Computed values

Calculations on cubic HfFeIrAl [F-43m] with hybrid DFT (HSE06) yield an ε<sub>inf</sub> of 18.5, an index of refraction of 4.31, an optical birefringence of 0.000, a reflectance in the transparent region below the gap of 0.388 and an electronic polarizability of 11.8 Å³ per formula unit.
With r²SCAN and r²SCAN+rVV10, we obtain for monoclinic K<sub>2</sub>Sn<sub>2</sub>S<sub>5</sub> [C2/c] an ε<sub>inf</sub> of 5.12, an ionic dielectric constant ε<sub>ion</sub> of 5.16, an index of refraction of 2.26, an optical birefringence of 0.240, a reflectance in the transparent region below the gap of 0.150 and an electronic polarizability of 32.4 Å³ per formula unit.
With r²SCAN+U and HSE06, we obtain for monoclinic Mg<sub>2</sub>Mn<sub>3</sub>O<sub>8</sub> [C2/m] an ε<sub>inf</sub> of 5.02, an ionic dielectric constant ε<sub>ion</sub> of 7.68, an index of refraction of 2.24, an optical birefringence of 0.504, a reflectance in the transparent region below the gap of 0.146 and an electronic polarizability of 18.0 Å³ per formula unit.
Calculations on rhombohedral CoMnCr<sub>2</sub>O<sub>6</sub> [R3] with hybrid DFT (HSE06) yield an ε<sub>inf</sub> of 6.28, an index of refraction of 2.51, an optical birefringence of 0.003, a reflectance in the transparent region below the gap of 0.184 and an electronic polarizability of 14.8 Å³ per formula unit.
Calculations on clinopyroxene CaMgGe<sub>2</sub>O<sub>6</sub> with hybrid DFT (HSE06) yield an ε<sub>inf</sub> of 3.08, an index of refraction of 1.76, an optical birefringence of 0.036, a reflectance in the transparent region below the gap of 0.075 and an electronic polarizability of 11.6 Å³ per formula unit.
With DFT (r2SCAN), we obtain for α-quartz-type BAsO<sub>4</sub> an ε<sub>inf</sub> of 3.07, an ionic dielectric constant ε<sub>ion</sub> of 3.51, an index of refraction of 1.75, an optical birefringence of 0.036, a reflectance in the transparent region below the gap of 0.075 and an electronic polarizability of 6.05 Å³ per formula unit. In experiments on BAsO4 (tetragonal, I-4), the refractive index is 1.68 (at 589 nm).
With hybrid DFT (HSE06), we obtain for orthorhombic Cu<sub>2</sub>SO<sub>4</sub> [Fddd] an ε<sub>inf</sub> of 3.32, an index of refraction of 1.82, an optical birefringence of 0.105, a reflectance in the transparent region below the gap of 0.085 and an electronic polarizability of 8.85 Å³ per formula unit.
Calculations on olivine-type Mn<sub>2</sub>SnSe<sub>4</sub> with r²SCAN+rVV10 and PBEsol+U yield an ε<sub>inf</sub> of 9.24, an ionic dielectric constant ε<sub>ion</sub> of 6.84, an index of refraction of 3.04, an optical birefringence of 0.311, a reflectance in the transparent region below the gap of 0.255 and an electronic polarizability of 29.8 Å³ per formula unit.
Calculations on spiroffite (Mn<sub>2</sub>Te<sub>3</sub>O<sub>8</sub>) with r²SCAN+U and HSE06 yield an ε<sub>inf</sub> of 3.75, an ionic dielectric constant ε<sub>ion</sub> of 12.9, an index of refraction of 1.94, an optical birefringence of 0.210, a reflectance in the transparent region below the gap of 0.102 and an electronic polarizability of 23.6 Å³ per formula unit.
Calculations on orthorhombic Li(NH<sub>3</sub>)BH<sub>4</sub> [Pnma] with hybrid DFT (HSE06) yield an ε<sub>inf</sub> of 2.19, an index of refraction of 1.48, an optical birefringence of 0.040, a reflectance in the transparent region below the gap of 0.037 and an electronic polarizability of 5.91 Å³ per formula unit.
Calculations on double perovskite La<sub>2</sub>CoFeO<sub>6</sub> [R-3] with hybrid DFT (HSE06) yield an ε<sub>inf</sub> of 5.73, an index of refraction of 2.39, an optical birefringence of 0.052, a reflectance in the transparent region below the gap of 0.169 and an electronic polarizability of 16.9 Å³ per formula unit.
With hybrid DFT (HSE06), we obtain for monoclinic La<sub>3</sub>VO<sub>5</sub>(OH)<sub>3</sub> [P2<sub>1</sub>/m] an ε<sub>inf</sub> of 3.66, an index of refraction of 1.91, an optical birefringence of 0.032, a reflectance in the transparent region below the gap of 0.098 and an electronic polarizability of 21.1 Å³ per formula unit.